Computed values

tetragonal ZrSi2N4 (I-42d), cell parameters taken from GeSi2N4 by PBE -> nearest-neighbor distance averaged over all atoms 1.764 Å, average Zr-site bond length (4 nearest neighbors) 2.023 Å
hexagonal TiTaSi2 (P-6m2), uniaxially strained by +2.4% along [001], zero transverse strain by PBEsol -> nearest-neighbor distance averaged over all atoms 2.662 Å, minimum first-shell distance around Ti 2.650 Å, distance from Ti to its farthest first-shell neighbor 2.956 Å
rhombohedral CdPbSSe (R3m), cell parameters taken from CdHgSSe by PBE -> nearest-neighbor distance averaged over all atoms 2.602 Å, average Pb-site bond length (4 nearest neighbors) 2.816 Å
ordered Sn0.5Ge0.5Se, two-dimensional (2D) nanosheet, in-plane εxx = εyy = +3% by rev-vdW-DF2 -> nearest-neighbor distance averaged over all atoms 2.630 Å, distance between the outermost atomic planes 8.340 Å, minimum first-shell distance around Sn 2.745 Å, distance from Sn to its farthest first-shell neighbor 2.828 Å
orthorhombic GaAlNP (Pmm2), +2% (001) biaxial strain, out-of-plane dimension fixed by PBEsol -> nearest-neighbor distance averaged over all atoms 2.092 Å, minimum first-shell distance around Ga 2.097 Å, distance from Ga to its farthest first-shell neighbor 2.295 Å
hexagonal Ti2Al3C4 (P63/mmc), cell parameters taken from Zr2Al3C4 by PBE -> nearest-neighbor distance averaged over all atoms 2.110 Å, average Ti-site bond length (6 nearest neighbors) 2.360 Å
monoclinic ordered Hf0.5Zr0.5O2 (Pc), uniaxially strained by +1% along [100], zero transverse strain by PBE -> nearest-neighbor distance averaged over all atoms 2.096 Å, minimum first-shell distance around Zr 2.059 Å, distance from Zr to its farthest first-shell neighbor 2.306 Å
WMo4C5 (Amm2), +1.6% biaxial strain in the (001) plane, other dimensions held by PBEsol -> nearest-neighbor distance averaged over all atoms 2.201 Å, minimum first-shell distance around W 2.196 Å, distance from W to its farthest first-shell neighbor 2.205 Å
rhombohedral Mn2SbPSe6 (R3), +2.4% (0001) biaxial strain, out-of-plane dimension fixed by rVV10 -> nearest-neighbor distance averaged over all atoms 2.475 Å, minimum first-shell distance around Se 2.317 Å, distance from Se to its farthest first-shell neighbor 2.775 Å
RbKLa2Se4 (C2/m), on the lattice of RbKLa2Te4 by PBE -> nearest-neighbor distance averaged over all atoms 3.300 Å, average Se-site bond length (6 nearest neighbors) 3.471 Å
SnS2, sheet, +0.75% biaxial strain in its plane by LDA -> nearest-neighbor distance averaged over all atoms 2.556 Å, distance between the outermost atomic planes 2.914 Å, minimum first-shell distance around Sn 2.556 Å, distance from Sn to its farthest first-shell neighbor 2.556 Å
orthorhombic Hf3SnO8 (Amm2), +3.6% (001) biaxial strain, out-of-plane dimension fixed by LDA -> nearest-neighbor distance averaged over all atoms 2.064 Å, minimum first-shell distance around Sn 2.058 Å, distance from Sn to its farthest first-shell neighbor 2.111 Å
monoclinic Si4Sb3Br3 (P21/m), cell parameters taken from Ge4Sb3Br3 by rev-vdW-DF2 -> nearest-neighbor distance averaged over all atoms 2.511 Å, d_avg (Si site to first-shell neighbours) 2.733 Å
tetragonal Sr2RuO2S2 (I4/mmm), +1.5% (110) biaxial strain, out-of-plane dimension fixed by PBEsol -> nearest-neighbor distance averaged over all atoms 2.354 Å, minimum first-shell distance around Ru 2.030 Å, distance from Ru to its farthest first-shell neighbor 2.030 Å
rhombohedral BaTiO3 (R3m), +4.5% shear strain between [0001] and [11-20] by PBE -> nearest-neighbor distance averaged over all atoms 2.054 Å, minimum first-shell distance around Ti 1.840 Å, distance from Ti to its farthest first-shell neighbor 1.946 Å
Ba2CuO2Te (P4/mmm), +1% uniaxial strain along [001], other dimensions held by PBE -> nearest-neighbor distance averaged over all atoms 2.569 Å, minimum first-shell distance around Ba 2.756 Å, distance from Ba to its farthest first-shell neighbor 2.756 Å
orthorhombic ordered In0.5Al0.5N (Pna21), uniaxially strained by +2% along [010], zero transverse strain by r2SCAN -> nearest-neighbor distance averaged over all atoms 1.967 Å, minimum first-shell distance around N 1.896 Å, distance from N to its farthest first-shell neighbor 1.915 Å
trigonal RuCoPtSi6 (P3m1), [1-100]–[0001] shear strain: +0.75% by PBEsol -> nearest-neighbor distance averaged over all atoms 2.345 Å, minimum first-shell distance around Co 2.235 Å, distance from Co to its farthest first-shell neighbor 2.371 Å
monoclinic SnSiGe (Cm), +1.6% (100) biaxial strain, out-of-plane dimension fixed by PBE -> nearest-neighbor distance averaged over all atoms 2.520 Å, minimum first-shell distance around Ge 2.446 Å, distance from Ge to its farthest first-shell neighbor 2.710 Å
monoclinic ordered Mg0.5Zn0.5CuO2 (Pm), cell parameters taken from MgCd2ZnO4 by PBEsol -> nearest-neighbor distance averaged over all atoms 1.949 Å, average Cu-site bond length (4 nearest neighbors) 2.122 Å
cubic K2SeBr6 (Fm-3m), uniaxially strained by +1% along [110], zero transverse strain by r2SCAN -> nearest-neighbor distance averaged over all atoms 2.831 Å, minimum first-shell distance around K 3.709 Å, distance from K to its farthest first-shell neighbor 3.747 Å
ZrMn2 (P63/mmc), on the lattice of TiMn2 by PBEsol -> nearest-neighbor distance averaged over all atoms 2.454 Å, average Zr-site bond length (16 nearest neighbors) 2.779 Å
trigonal TiCu (P3m1), cell parameters taken from AlCu by PBE -> nearest-neighbor distance averaged over all atoms 2.582 Å, average Ti-site bond length (12 nearest neighbors) 2.726 Å
orthorhombic ordered Mg0.5Zn0.5SnH3 (Amm2), cell parameters taken from MgCuSn2H6 by rev-vdW-DF2 -> nearest-neighbor distance averaged over all atoms 1.672 Å, average Zn-site bond length (4 nearest neighbors) 1.969 Å
hexagonal LaZn2B (P6222), cell parameters taken from LaPt2B by PBE -> nearest-neighbor distance averaged over all atoms 2.357 Å, average Zn-site bond length (2 nearest neighbors) 2.114 Å
tetragonal MgAlSi (P4/nmm), cell parameters taken from NaAlSi by PBEsol -> nearest-neighbor distance averaged over all atoms 2.775 Å, average Mg-site bond length (13 nearest neighbors) 3.289 Å
clinoenstatite (MgSiO3), [010]–[001] shear strain: +3.38% by PBE -> nearest-neighbor distance averaged over all atoms 1.709 Å, minimum first-shell distance around Mg 1.998 Å, distance from Mg to its farthest first-shell neighbor 2.581 Å
AuNiB (Pmn21), on the lattice of PdNiB by PBE -> nearest-neighbor distance averaged over all atoms 2.002 Å, average Au-site bond length (3 nearest neighbors) 2.205 Å
orthorhombic ordered Sn0.5Ge0.5 (Imm2), +2% (010) biaxial strain, out-of-plane dimension fixed by r2SCAN -> nearest-neighbor distance averaged over all atoms 2.656 Å, minimum first-shell distance around Ge 2.572 Å, distance from Ge to its farthest first-shell neighbor 2.694 Å
orthorhombic LaPt (Cmcm), cell parameters taken from LaAu by PBEsol -> nearest-neighbor distance averaged over all atoms 3.118 Å, average Pt-site bond length (9 nearest neighbors) 3.141 Å
CoPt2NiSi4 (Pm), +1.5% biaxial strain in the (001) plane, other dimensions held by PBE -> nearest-neighbor distance averaged over all atoms 2.343 Å, minimum first-shell distance around Co 2.301 Å, distance from Co to its farthest first-shell neighbor 2.863 Å
ScNiSb (F-43m), on the lattice of LuNiSb by PBEsol -> nearest-neighbor distance averaged over all atoms 2.674 Å, average Sc-site bond length (4 nearest neighbors) 2.674 Å